Simulation summary

* RuCaC [P4/nmm], at 1.5 gigapascals: PBEsol+DMFT largest persistent d-electron local moment in the paramagnet 0.070 Bohr magnetons, maximum equal-time d-shell moment 1.484 Bohr magnetons, m*/m_band 1.048
* TlCu3S6 [Cmmm]: PBEsol+DMFT largest persistent d-electron local moment in the paramagnet 0.023 Bohr magnetons, maximum equal-time d-shell moment 0.450 Bohr magnetons, m*/m_band 1.007
* orthorhombic VInO4, at 10 gigapascals: PBEsol+DMFT largest persistent d-electron local moment in the paramagnet 0.036 Bohr magnetons, maximum equal-time d-shell moment 1.480 Bohr magnetons
* Rh8Zr [I4/mmm]: PBEsol+DMFT largest persistent d-electron local moment in the paramagnet 0.139 Bohr magnetons, maximum equal-time d-shell moment 1.300 Bohr magnetons, m*/m_band 1.223
* W3VO8 [Imm2]: PBEsol+DMFT largest persistent d-electron local moment in the paramagnet 0.501 Bohr magnetons, maximum equal-time d-shell moment 1.666 Bohr magnetons, m*/m_band 1.298
* Sn3CuNi2 [R-3c]: PBEsol+DMFT largest persistent d-electron local moment in the paramagnet 0.060 Bohr magnetons, maximum equal-time d-shell moment 0.968 Bohr magnetons, m*/m_band 1.171
* MnV3Zn2O8 [R-3m], ε_biax = +0.75% in the (0001) plane: PBEsol+DMFT largest persistent d-electron local moment in the paramagnet 4.604 Bohr magnetons, maximum equal-time d-shell moment 4.650 Bohr magnetons
* Fe9Co2Pd [P4/mmm]: PBEsol+DMFT largest persistent d-electron local moment in the paramagnet 2.191 Bohr magnetons, maximum equal-time d-shell moment 2.556 Bohr magnetons
* Sn2MoZrS8 [C2/m]: PBEsol+DMFT largest persistent d-electron local moment in the paramagnet 1.138 Bohr magnetons, maximum equal-time d-shell moment 2.025 Bohr magnetons
* VHfRu2N4 [R3m]: PBEsol+DMFT largest persistent d-electron local moment in the paramagnet 0.797 Bohr magnetons, maximum equal-time d-shell moment 1.739 Bohr magnetons, m*/m_band 1.796
* Ga12Cr [Im-3]: PBEsol+DMFT largest persistent d-electron local moment in the paramagnet 0.656 Bohr magnetons, maximum equal-time d-shell moment 2.182 Bohr magnetons, m*/m_band 1.196
* Mn2Rh3Ge [P63/mmc], on the lattice of Mn2Co3Ge: PBEsol+DMFT largest persistent d-electron local moment in the paramagnet 3.573 Bohr magnetons, maximum equal-time d-shell moment 3.730 Bohr magnetons